Simulation summary

the reaction ZrCpCl3* + Al(CH3)3* → Al(CH3)3Cl* + ZrCpCl2* on Al-terminated D023-ZrAl3(110) by rev-vdW-DF2 (remark: this method puts whole depositions too far uphill) → reaction energy E_rxn, non-interacting separate adsorbates 0.19 eV
amorphous InGaZnO₄ network, reaction Ga-O + HBr → Ga-Br + H-O of one molecule with one Ga-O bond, at one 1.91 Å bond selected for low product energy, attacked Ga coordinated by 5 O, leaving O by 3 Ga, Ga–O–Ga angles of 125° and 131° to the breaking bond by PBE0-D3(BJ) on r2SCAN+rVV10 geometries (remark: the same calculation in r2SCAN+rVV10 missed its lab check on reaction energies; a learned potential made the glass; other bonds change too; the search is unsure in glasses with a metal; the molecule falls apart with no barrier; includes a lasting rearrangement of the glass) → ΔrE relative to the infinitely separated molecule and glass, negative if exoergic -0.64 eV
a-SiOₓ (x = 1.5, Si₄₄O₆₆ model), reaction Si-O + HCl → Si-Cl + H-O of one molecule with one Si-O bond, averaged over 2 representative bonds by rev-vdW-DF2 on r2SCAN+rVV10 geometries (remark: the same calculation in r2SCAN+rVV10 missed its lab check on reaction energies; the glass is a bond-switching model; at some sites the attacked bond doesn't fully break) → ΔrE relative to the infinitely separated molecule and glass, negative if exoergic 0.94 eV
hydroxyl-terminated α-Al₂O₃(0001), 15.3 bridging OH per nm², reaction O-H* + VOCl3 → O-VOCl2* + HCl (first ligand exchange), in-plane supercell area 1.37 nm² by HSE06-D3(BJ)//r2SCAN+rVV10 (remark: not checked against measurements) → energy of the separated products relative to the separated reactants -0.54 eV, reaction energy from separated reactants to separated products, best site found -1.13 eV, reaction energy to the adsorbed product state, referenced to the separated reactants, before desorption -1.15 eV, E_des of the gaseous product 0.61 eV
reaction Si₃H₈* → SiH₃SiHSiH₃* + H* on Ru/Si-terminated CsCl-type RuSi(110) with 3.1 PF₃ per nm² preadsorbed, slab cell with a surface area of 0.97 nm² by r2SCAN+rVV10//rev-vdW-DF2 (remark: not checked against measurements; an adsorbate has partly split; it may split as it lands; an adsorbed state may be short-lived) → reaction energy E_rxn, non-interacting separate adsorbates -0.15 eV
fivefold site of ScF₃(100), ligand transfer F* + AlCl(CH3)2 → CH3* + AlFCl(CH3), which hands CH3 to a top Sc atom (originally bonded to 5 F; already with 1 CH3 in place of as many F), 1.62 nm² slab cell by RPBE//r2SCAN+rVV10 (remark: not checked against measurements; other bonds change too) → reaction energy to the adsorbed products, referenced to the separated reactants, excluding desorption 0.72 eV
hydroxylated monoclinic-phase HfO₂(1̄11) at 2.3 terminal plus 2.3 bridging OH per nm², reaction O-H* + O-SiH2(NEt2)* → (O)2SiH2* + HNEt2 (later ligand exchange; following O-H* + SiH2(NEt2)2 → O-SiH2(NEt2)* + HNEt2; the grafted Si is bonded to one O of the surface), A_cell = 1.31 nm² by HSE06-D3(BJ)//r2SCAN+rVV10 (remark: not checked against measurements; other bonds change too) → reaction energy to the separated products 1.30 eV, reaction energy with the products still adsorbed 0.50 eV, desorption energy E_des of the gaseous product 0.80 eV
SiBr₂CH₃(ads) → CH₃(ads) + SiBr₂(ads) on ZrSi₂(021) (Si termination, axis order c < a < b) by RPBE//rev-vdW-DF2 (remark: not checked against measurements) → reaction energy E_rxn, non-interacting separate adsorbates -0.28 eV